Task: estimate the LAK on r²SCAN+rVV10 geometries result for 2H-phase WS₂ (P63/mmc) with 4.17% Ta-for-W substitution (dopant concentration 7.7×10²⁰ cm⁻³) (bulk layered crystal, periodic array of neutral dopants, at the undoped r2SCAN+rVV10 lattice, no spin-orbit coupling) (remark: not checked against measurements).
Answer: energy of the conduction valley at 0.25 of the way from K to H relative to the band edge (undoped host) 0.163 eV and change on doping in the energy of the conduction valley at 0.25 of the way from K to H relative to the band edge 0.029 eV

Task: estimate the TASK on r²SCAN+rVV10 geometries result for 2H-phase WS₂ (P63/mmc) with 1% Cl-for-S substitution (dopant concentration 3.7×10²⁰ cm⁻³) (bulk layered crystal, periodic array of neutral dopants, at the undoped r2SCAN+rVV10 lattice, no spin-orbit coupling) (remark: not checked against measurements; its carriers are neither clearly free nor bound).
Answer: energy of the conduction valley at 0.25 of the way from K to H relative to the band edge (undoped host) 0.022 eV

Task: estimate the LAK on r²SCAN+rVV10 geometries result for 2H-WSe2 (P63/mmc) with As on 2.08% of the Se sites (6.7×10²⁰ cm⁻³) (bulk layered crystal, periodic array of neutral dopants, at the undoped r2SCAN+rVV10 lattice, no spin-orbit coupling) (remark: not checked against measurements).
Answer: energy of the conduction valley at 0.25 of the way from K to H relative to the band edge (undoped host) 0.262 eV, change on doping in the energy of the conduction valley at 0.25 of the way from K to H relative to the band edge -0.002 eV, depth of the valence valley at K below the valence band edge (undoped host) 0.222 eV and change on doping in the depth of the valence valley at K below the valence band edge -0.016 eV

Q: What does LAK on r²SCAN+rVV10 geometries give for 2H-phase WSe₂ (P63/mmc) with 1.56% P-for-Se substitution (dopant concentration 5.0×10²⁰ cm⁻³) (bulk layered crystal, periodic array of neutral dopants, at the undoped r2SCAN+rVV10 lattice, no spin-orbit coupling) (remark: not checked against measurements)?
A: The energy of the conduction valley at 0.25 of the way from K to H relative to the band edge (undoped host) is 0.263 eV, the change on doping in the energy of the conduction valley at 0.25 of the way from K to H relative to the band edge is -0.015 eV, the depth of the valence valley at K below the valence band edge (undoped host) is 0.223 eV and the change on doping in the depth of the valence valley at K below the valence band edge is 0.030 eV.

Task: estimate the r²SCAN on r²SCAN+rVV10 geometries result for 2H-phase MoSe₂ (P63/mmc) with 3.12% Re-for-Mo substitution (dopant concentration 5.0×10²⁰ cm⁻³) (bulk layered crystal, periodic array of neutral dopants, at the undoped r2SCAN+rVV10 lattice, no spin-orbit coupling) (remark: not checked against measurements).
Answer: energy of the conduction valley at 0.25 of the way from K to H relative to the band edge (undoped host) 0.179 eV, change on doping in the energy of the conduction valley at 0.25 of the way from K to H relative to the band edge 0.016 eV, depth of the valence valley at K below the valence band edge (undoped host) 0.323 eV and change on doping in the depth of the valence valley at K below the valence band edge -0.004 eV